First-principles data

HSE06+D3 run on InSbSe₃ (No. 36), nanosheet, 2-layer slab finished: CBM depth below vacuum = 4.59 eV
HISS run on CuSbS(010) (No. 62), 5.9 Å thick film finished: CBM depth below vacuum = 4.22 eV
WC run on ordered AlP₀.₄As₀.₄Sb₀.₂(010) (No. 8), 4.0 Å thick film finished: CBM depth below vacuum = 3.58 eV
r2SCAN+D3(BJ) run on ZnLiNaO₂(100) (No. 12), 10.5 Å thick film finished: CBM depth below vacuum = 1.76 eV
LDA run on VLaO₄(100) (No. 125), 8.6 Å thick film finished: CBM depth below vacuum = 4.35 eV
PBEsol run on HgS (Pmmn), (100) surface, 8.4 Å film finished: CBM depth below vacuum = 4.86 eV
rev-vdW-DF2 run on ordered GaTe₀.₅S₀.₅ (No. 164), nanosheet, 1L nanosheet (remark: doubtful) finished: CBM depth below vacuum = 4.14 eV
PBEsol run on Ga₃N₂P(010) (No. 36), 8.8 Å thick film finished: CBM depth below vacuum = 3.93 eV
HSE06 run on Y₂CS(112̄0) (No. 194), 5.5 Å thick film finished: CBM depth below vacuum = 2.64 eV
LDA run on Bi₂CaO₄(110) (No. 12), 13.3 Å thick film finished: CBM depth below vacuum = 3.91 eV
PBEsol run on ZnFrAs(112̄0) (No. 187), 4.2 Å thick film finished: CBM depth below vacuum = 1.86 eV
TASK run on Sr2In2O5, (100) film, about 14 Å thick (on the ordered crystal's own axes), with Pb for the outermost Sr finished: CBM depth below vacuum = 1.67 eV
SG4 run on ZrLa₂CaO₆(010) (No. 14), 9.0 Å thick film finished: CBM depth below vacuum = 1.79 eV
r2SCAN run on PtSn₂S₆, neutral vacant Sn site (VSn) in a sheet, cell size N_atoms = 27 finished: CBM depth below vacuum = 4.72 eV
HISS+SOC run on CsNaHgTe2 (I-4m2), (100) surface, 9.5 Å film finished: CBM depth below vacuum = 3.09 eV
HISS run on HgPb₂S₂I₂(010) (No. 12), 11.1 Å thick film finished: CBM depth below vacuum = 3.26 eV
LDA run on SnHf₂S₅Se, neutral antisite Se on the S sublattice (SeS) (site 2 of 5) in a sheet, cell size N_atoms = 27 finished: CBM depth below vacuum = 5.77 eV
PBEsol run on RhLaGeO(100) (No. 129), 4.1 Å thick film (remark: doubtful: the k-points may have missed a band edge, or a crossing of bands) finished: CBM depth below vacuum = 4.25 eV
optB88-vdW run on HfAg₂BaSe₄(001) (No. 23), 4.2 Å thick film finished: CBM depth below vacuum = 3.43 eV
r2SCAN run on MgCa₂PAs(010) (No. 36), 7.9 Å thick film finished: CBM depth below vacuum = 1.95 eV
GAM run on LuKO₂(112̄0) (No. 166), 10.1 Å thick film finished: CBM depth below vacuum = 1.55 eV
SCAN run on MgO(112̄0) (No. 186), 8.1 Å thick film finished: CBM depth below vacuum = 2.29 eV; vs lab value: MgO (Fm-3m): electron affinity = 1 eV
optB88-vdW run on PtSe2Br2 (C2/m), sheet, 2 layers finished: CBM depth below vacuum = 5.37 eV
PBEsol run on ordered In₀.₅Al₀.₅P(110) (No. 122), 4.0 Å thick film finished: CBM depth below vacuum = 3.79 eV